[LDA] PtTaNbTe6 (Cm): average DOS within approximately ±0.4 eV of the Fermi level = 0.319 states/eV per atom
[GFN1-xTB (tight binding)] Nb₃SnS₆ (P6₃22), Ta-for-Nb substitution (Ta_{Nb}) (site 2 of 2), on 1 of 12 sublattice sites: average DOS within approximately ±0.4 eV of the Fermi level = 0.790 states/eV per atom
[r2SCAN+D3(BJ)-ATM] Ba₄ScNb₃O₁₂ (Im3̄m), neutral O vacancy (V_{O}) (next to 1 Nb and 1 Sc), 40-atom supercell: average DOS within approximately ±0.4 eV of the Fermi level = 0.296 states/eV per atom
[r2SCAN+rVV10] LaPdAl₁₁ (P1̄), neutral Al vacancy (V_{Al}) (next to 10 Al), 26-atom supercell: average DOS within approximately ±0.4 eV of the Fermi level = 0.401 states/eV per atom
[r2SCAN] WPt₃ (Pmmn), neutral W-on-Pt antisite defect (W_{Pt}) (site 2 of 2), 32-atom supercell: average DOS within approximately ±0.4 eV of the Fermi level = 0.598 states/eV per atom
[HSE06] AuAg₁₄Zn (Amm2), neutral Ag vacancy (V_{Ag}) (site 5 of 7), 32-atom supercell: average DOS within approximately ±0.4 eV of the Fermi level = 0.206 states/eV per atom
[r2SCAN] Sr₂RuGa (R3m): average DOS within approximately ±0.4 eV of the Fermi level = 0.652 states/eV per atom
[OFR2] rhombohedral perovskite LaCuO₃: average DOS within approximately ±0.4 eV of the Fermi level = 0.250 states/eV per atom